crystal; system; method; average Sc–OH bond length [Å]; mean bond length ⟨Sc–Ow⟩ [Å]; avg. no. of H-bonds donated to outer H₂O; average number of solute–outer water hydrogen bonds with the solute as acceptor
[Sc(OH)(H₂O)₅]2+ in water; octahedral, singlet; B3LYP-D4/C-PCM with 12 explicit outer waters; 1.974; 2.173; 10; 2.5